{"formula": "a-InGaZnO4 (cooling rate 270 K/ps)", "case": "O atom (bonded to 2 In and 1 Zn; 2.50 Å from the defect) at an O vacancy holding one H (charge +1; as H on metal; the missing O was bonded to 2 In and 2 Ga; nearest metals Ga at 1.9 Å, In at 2.2 Å, Ga at 2.6 Å, In at 2.8 Å and In at 3.5 Å)", "xc": "r²SCAN", "remark": "not checked against measurements; a learned potential made the glass; without the cell's charged background, about 0.2 eV higher per unit of positive charge; with the core hole its sign may differ", "initial-state chemical shift of the O 1s binding energy from its mean in the defect-free film [eV]": -0.09, "ΔEB(O 1s, initial state) with respect to the same site in the defect-free cell [eV]": 0.23}
{"formula": "amorphous In-Ga-Zn oxide (In:Ga:Zn = 2:1:1)", "case": "O atom (neighbours Ga at 1.85 Å (which has 4 O), In at 2.10 Å (5 O), In at 2.17 Å (5 O); 2.63 Å from the defect) at an O vacancy holding one H (charge +1; as H on metal; the missing O was bonded to 2 In and 2 Zn; nearest metals Zn at 1.8 Å, Zn at 2.0 Å, In at 2.3 Å, In at 2.6 Å and Ga at 3.4 Å)", "xc": "r²SCAN", "remark": "not checked against measurements; a learned potential made the glass; without the cell's charged background, about 0.2 eV higher per unit of positive charge; with the core hole its sign may differ", "initial-state chemical shift of the O 1s binding energy from its mean in the defect-free film [eV]": 0.55, "ΔEB(O 1s, initial state) with respect to the same site in the defect-free cell [eV]": 0.55}